First-principles data

## amorphous 2:3:1 indium-gallium-zinc oxide, O atom (bonded to 1 In, 2 Ga and 1 Zn; 3.09 Å from the defect) at interstitial H (charge +1; as a hydroxyl; nearest metals Ga at 2.6 Å, Zn at 2.6 Å, Ga at 2.6 Å, Ga at 2.9 Å and Ga at 3.3 Å)
LAK on r2SCAN geometries results
remark: such values missed their lab check; a learned potential made the glass
¹⁷O quadrupolar coupling constant C_Q: -2.55 MHz

## an isolated pair of neutral Si and Mn atoms, lowest electronic state found, classical scattering by the repulsive part of the potential, by centre-of-mass energy
scalar-relativistic MP2 results
remark: not checked against measurements; less sure, as one determinant describes the pair poorly
σm at 100 eV: 2.93 Å²
σm at 300 eV: 1.77 Å²
σm at 1000 eV: 0.833 Å²
σm at 3000 eV: 0.377 Å²

## amorphous SiO2 with 4.1 OH per nm², (cyclopentadienyl)tris(dimethylamido)hafnium adsorbed on a full inhibitor layer of butylphosphonic acid (bound by BuPO3H2 + OH* → PC4H10O3* + H2O; 3.4 per nm²), less one molecule per cell,, 1.45 nm² cell
HSE06-D3(BJ)//r2SCAN+rVV10 results
remark: not checked against measurements; one patch of a glass that a learned potential made; the slab has a lower form
molecular ΔE_ads (negative for binding): -1.09 eV

## rutile SnO2, Li-on-Sn substitution, direction-averaged, q = -3, n_def = 1e20 cm⁻³, carrier-phonon scattering not included
PBEsol (partly with r2SCAN force constants) + T-matrix and Boltzmann transport results
remark: the same calculation in r2SCAN missed its lab check on dopants that give free carriers; the defect's scattering is probably a little low
reduction in lattice thermal conductivity at 300 K: 35 %
additional thermal resistivity at 300 K: 14 m K/kW

## reactant-complex minimum on the gas-phase potential energy surface for the protolysis MoCl4 + HN(CH3)2 → Mo(N(CH3)2)Cl3 + HCl, triplet spin state
ωB97X-D3(BJ) results
H–Cl separation for the bond created by the reaction: 2.97 Å
Mayer bond order (MBO) of the H–Cl bond created during the reaction: 0.00

## gas-phase negative ion formation via e⁻ + SiHI2 → SiHI + I⁻
PBE0-D3(BJ)//ωB97X-D3(BJ) results
remark: not checked against measurements
reaction threshold energy from thermochemistry at 0 K: -0.83 eV

## second transition state in the aqueous cleavage of the Si-O bond of Si(CH=CH2)(OH)2-OSiH3 (a cluster model of a low-k film or a silane's monolayer) by HF with H3O⁺, 3 further explicit waters, etchant at 1 mol/L, its parts already together, associative path; at this point: H transfer
ωB97M-V/SMD//B3LYP-D4 results
WBI of the Si–O bond to the leaving group: 0.42
partial charge on the central Si from IAO population analysis: 1.82 e
IAO atomic charge on the departing O atom: -0.90 e

## Ti(NH2)Cl2* dissociation into TiCl2* and NH2* on the N/Ti-terminated TiN(100) surface
harmonic transition-state theory on r2SCAN+rVV10//rev-vdW-DF2 results
remark: the same calculation in rev-vdW-DF2 missed its lab check on barriers
log10(kf/s⁻¹) at 200 °C: -0.5
log10(kf/s⁻¹) at 300 °C: 1.8
log10(kf/s⁻¹) at 400 °C: 3.4
log10 kb (s⁻¹ per site, unit coverages) at 300 °C: 10.3

## AlN(10-10) with NH2 on every surface Al and H on every surface N, one per atom, reaction N-H* + AlMe2Cl → N-AlMeCl* + CH4 (first ligand exchange), 0.93 nm² simulation cell
RPBE//r2SCAN+rVV10 results
remark: r2SCAN+rVV10 missed its lab check on barriers
activation energy from the adsorbed state: 1.12 eV
ΔETS with reactants at infinite separation as reference: 0.59 eV
activation energy of the reverse reaction starting from the adsorbed products: 2.33 eV

## gaseous Co(CO)3(NO), name: tricarbonyl(nitrosyl)cobalt
ωB97M-V without VV10//ωB97X-D3(BJ) results
remark: not checked against measurements; spin-contaminated
isotropic static electronic polarizability: 13.6 Å3

## Ti_3/GaN(10-10) (clean surface), most stable structure located, not reacted with the substrate
rev-vdW-DF2 results
remark: the same calculation in r2SCAN+rVV10 missed its lab check; rests on an intact structure that is metastable against reacting with the surface
per-atom dissociation energy of the supported cluster into isolated adatoms: 0.06 eV
formation energy per metal atom (reference: bulk metal): 0.46 eV
per-atom atomization energy of the supported cluster, to free atoms and the bare surface: 4.92 eV

## an intermediate of the gas-phase ligand exchange WO2Cl2 + AlH3 → WH(O)2Cl + AlH2Cl, singlet, with both the old and the new bonds
PW6B95-D3(BJ)//ωB97X-D3(BJ) results
remark: not checked against measurements
enthalpy at 298 K with respect to the infinitely separated reactants: -97.0 kJ/mol

## (001)-oriented monoclinic HfO2 with an aminated surface of 3.8 NH2 bridges and 3.8 OH bridges per nm², reaction SiMe3(NMe2) → SiMe3* + NMe2* (SiMe3(NMe2) = (dimethylamino)trimethylsilane), 1.06 nm² periodic slab model
rev-vdW-DF2//r2SCAN+rVV10 results
remark: not checked against measurements; the slab has a lower form
reaction energy to the adsorbed products, relative to the separated reactants: 0.42 eV

## wurtzite-type Al0.75Sc0.25N(0001) capacitor with N-terminated ZrN(111) electrodes at zero bias, 8 cation planes thick, ordered alloy with zigzag chains of the rarer cation, rock-salt ZrN strained to fit the film, single domain, at the interface that the polarization points away from
r2SCAN+rVV10 results
remark: not checked against measurements; an electrode reconstructed; an interface reacted; the film reconstructed here
interlayer spacing between the last cation layer of the film and the first electrode layer: 3.21 Å
corrugation of the electrode plane nearest the film: 0.12 Å
Bader charge per unit area of the electrode half nearer the interface: 3.15 e/nm²
average net Bader charge of the outermost N in the film: -2.13 e
maximum height of the film's N atoms above its outermost cation plane: 0.45 Å

## P segregated at the Σ9 (221)[1-10] symmetric tilt grain boundary in fcc Cu, 0.77 nm² per solute atom
r2SCAN results
remark: not checked against measurements
segregation energy to the free surface, referenced to a substitutional solute in bulk Cu, most favourable site on either fracture surface (negative favours segregation): -1.36 eV

## alpha-GeTe [R3m], interstitial Cu
HSE06 + a hydrogenic model with r2SCAN's band mass results
remark: a lower state may be missing; spin-orbit coupling matters here, and is left out; less sure for a partly filled d or f shell; this method missed its lab check
donor level (1+/0) above Ev: 0.73 eV
donor level (1+/0) below Ec: 0.00 eV